Simulation summary

We ran PBEsol on CoAg3 in Pm-3m (remark: without LO-TO splitting) and found that its highest Γ-point phonon frequency is 197 cm-1.